First-principles data

With r²SCAN, we obtain for Pb3Sn3Se4Te2 (#12) an a of 13.94 angstrom, a cell length b of 6.226 angstrom, a c lattice constant of 8.812 angstrom, a mass per unit volume of 7.097 g/cm³, a ⟨dNN⟩ of 3.071 angstrom and a β angle of the conventional unit cell of 108.6 degrees.
Calculations on InGaAl4Sb4P2 (#8) with r²SCAN yield an a of 22.07 angstrom, a cell length b of 4.235 angstrom, a c lattice constant of 7.366 angstrom, a mass per unit volume of 4.305 g/cm³, a ⟨dNN⟩ of 2.522 angstrom and a β angle of the conventional unit cell of 109.5 degrees.